Computed values

PBEsol gives HfNb (P21/m) (remark: doubtful) a phonon-limited resistivity at 300 K of 63.5 μΩ cm.
PBEsol predicts that PtRhSi2Ti2 (P-6m2) (lattice fixed to that of Ti2RhPtGa2) has a lowest optical phonon at the zone centre (negative if imaginary) of 109.5 cm⁻¹.
HSE06 gives Cu2InO2ScTe2 (P4mm) (external pressure of 5 GPa) a volume of 16.6 Å³/atom.
r²SCAN+rVV10 predicts that NbO8Si2Y (I-4) has a computed smallest direct gap of 3.123 eV.
PBEsol predicts that BaPbLu4O8 (Amm2) (+3% biaxial strain in the (001) plane) (remark: without LO-TO splitting) has a top optical phonon of 540 cm-1.
SevenNet-l3i5 (machine-learned potential) gives Ag2BaF8Ti (P2/m) a volume of 16.9 Å³/atom.
HSE06 predicts that ZnYAl4 (Immm) (remark: doubtful: it includes the strain energy of another functional's geometry) has an energy of formation of -0.23 eV/atom.
PBEsol gives O2SeSnV4 (P-6m2) a computed band gap of 0.00 eV.